DFT results

## non-crystalline Ga-Zn oxide of metal composition Ga:Zn = 1:1, O atom (bonded to 2 Ga and 1 Zn; to 2 Ga and 2 Zn without the defect; 2.70 Å from the defect) at an O vacancy (charge +2; the missing O was bonded to 2 Ga and 1 Zn; nearest metals Ga at 2.0 Å, Ga at 2.4 Å, Zn at 2.7 Å, Ga at 3.5 Å and Ga at 3.7 Å)
LAK on r²SCAN geometries results
remark: such values missed their lab check; a learned potential made the glass
C_Q (e²qQ/h) of ¹⁷O: 4.68 MHz